Computed values

formula & space group & system & functional & remark & E$_{form}$ [eV] \\
\hline
Cu2GaAl3 & P-4m2 & neutral Al vacancy (site 3 of 3), 48-atom cell, from the pure elements & LDA & doubtful: it includes the strain energy of another functional's geometry & 2.15 \\
tetragonal BaPtSnGe$_2$ & I4mm & neutral Ge-on-Pt antisite, 25-atom supercell, referenced to the pure elements & r²SCAN & - & 1.98 \\
tetragonal V$_7$Pd & I4/mmm & neutral vanadium vacancy (next to 4 Pd and 10 V), 32-atom cell, V-rich growth conditions & HSE06 & doubtful: it includes the strain energy of another functional's geometry & 2.58 \\
hexagonal Ti$_5$Ge$_3$N & P6$_3$/mcm & neutral N-on-Ge antisite, 36-atom supercell, referenced to the pure elements & r²SCAN & - & 1.27 \\